Computed values

* clean GaN(10-10) surface, ordered monolayer of the carboxylic acid C5H10O2 (R-COOH → RCOO* + H*, R = butyl, H* on a surface anion), 2-molecule cell, 2.43 molecules/nm²: BEEF-vdW on rev-vdW-DF2 geometries (remark: not checked against measurements) ΔE_rxn per molecule (vs uncoated surface + gas, negative if favourable) -3.41 eV
* α-cristobalite SiO2(101) with 4.9 single silanols per nm², reaction O-WCl4* + H2O + H2O → O-WCl3(OH)* + HCl + H2O (co-reactant's ligand exchange; following O-H* + WCl5 → O-WCl4* + HCl; the grafted W is bonded to one O and one OH of the surface), 1.63 nm² cell: HSE06-D3(BJ)//r²SCAN+rVV10 with a ωB97M-V cluster correction (remark: not checked against measurements) co-adsorption energy of both molecules before reaction, negative if bound -2.07 eV, reaction energy after desorption of the gaseous product, relative to the separated reactants 0.07 eV, pre-desorption reaction energy, from separated reactants to adsorbed products -0.76 eV, total desorption energy for the two gaseous byproducts 0.83 eV